Within GGA-PBE, Ge2BiSbTe5 (Cm) is found to have an average bond length from Te to its 2 closest atoms of 2.955 Å.